* CoCr2Se4 [C2/m], (110) surface, 10.2 Å film: GGA-PBEsol (remark: doubtful) magnetic moment 0.7 μB/atom
* Hf2MnO3 [P-62c]: SOGGA11 magnetic moment 0.5 μB/atom
* CoPtNiAl [R3m], (11-20) surface, 5.4 Å film: GGA-PBEsol magnetic moment 0.5 μB/atom
* 1T''-vanadium ditelluride: HSE03 magnetic moment 0.6 μB/atom
* MnCo4 [P-1]: BEEF-vdW magnetic moment 1.9 μB/atom
* Ca4PtAu, thin film exposing the (001) face, about 11 Å thick (on the ordered crystal's own axes), with Eu for the outermost Ca: HSE magnetic moment 0.6 μB/atom
* La2ZnVO6 [R-3]: r²SCAN magnetic moment 0.1 μB/atom
* FeNiTi2O6 [R3]: r²SCAN magnetic moment 0.6 μB/atom